We ran LAK on r2SCAN geometries on an O atom (bonded to 1 In and 3 Zn; 2.66 Å from the defect) at interstitial H (charge -1; as H on metal; nearest metals Zn at 1.6 Å, Zn at 1.8 Å, Ga at 2.8 Å, Ga at 3.0 Å and In at 3.1 Å) in amorphous InGaZnO4 (cooled at 3 K/ps) (remark: such values missed their lab check; a learned potential made the glass; usually not the lowest form at this charge) and found that its oxygen-17 quadrupolar coupling C_Q is -2.79 MHz.